First-principles data

| Formula | Space group | Method | Mean atomic volume [A^3/atom] |
|---|---|---|---|
| W2Ir2InGa | P-4m2, no. 115 | DFT (r2SCAN) | 18.1 |
| ScSbTe3 | R3m, no. 160 | DFT (r2SCAN) | 32.2 |
| KNa2As | Fm-3m, no. 225 | r²SCAN+rVV10 | 24.2 |
| Y2Te3 | P-4m2 | optB86b-vdW | 31.0 |